First-principles data

With r2SCAN meta-GGA, we obtain for the hcp-Ru Σ7 (0001) twist GB with Ta at the boundary (substitutional solute on the Ru site, 0.75 atoms nm⁻²) a shortest Ta-Ru distance of 2.60 Å, a Bader charge of the Ta solute of 1.38 e and an expansion normal to the boundary, relative to the clean one of 0.02 Å.